Within r²SCAN, Sn on Pb's site in Pb2ZrTiO6 (space group R3m) (on the 3a site with 9 O neighbours at a mean 2.77 Å) is found to have a distance from the Sn atom to its nearest neighbour, O (charge +2) of 2.04 Å, a displacement of the Sn atom from the lattice site (charge +2) of 0.54 Å, a distance from the Sn atom to its nearest neighbour, O (charge 0) of 2.22 Å and a displacement of the Sn atom from the lattice site (charge 0) of 0.24 Å.
Hf-site Sn in polar orthorhombic HfO2 (space group Pca2_1, orthorhombic) was studied in r²SCAN (remark: this charge state isn't settled), where its distance from the Sn atom to its nearest neighbour, O (charge +2) equals 2.01 Å and its displacement of the Sn atom from the lattice site (charge +2) equals 0.18 Å.
Sn on Zr's site in ZrO2 (space group Pca21) was studied in HSE06 (remark: this charge state isn't settled), where its distance from the Sn atom to its nearest neighbour, O (charge +2) equals 1.97 Å, its displacement of the Sn atom from the lattice site (charge +2) equals 0.33 Å, its distance from the Sn atom to its nearest neighbour, O (charge 0) equals 2.02 Å, its displacement of the Sn atom from the lattice site (charge 0) equals 0.08 Å, its distance from the Sn atom to its nearest neighbour, O (charge -2) equals 2.19 Å and its displacement of the Sn atom from the lattice site (charge -2) equals 0.15 Å.
Within r²SCAN, Nb-site Sn in zeta-Nb2O5 is found to have a distance from the Sn atom to its nearest neighbour, O (charge +1) of 1.95 Å, a displacement of the Sn atom from the lattice site (charge +1) of 0.19 Å, a distance from the Sn atom to its nearest neighbour, O (charge 0) of 2.00 Å, a displacement of the Sn atom from the lattice site (charge 0) of 0.16 Å, a distance from the Sn atom to its nearest neighbour, O (charge -1) of 1.98 Å and a displacement of the Sn atom from the lattice site (charge -1) of 0.12 Å.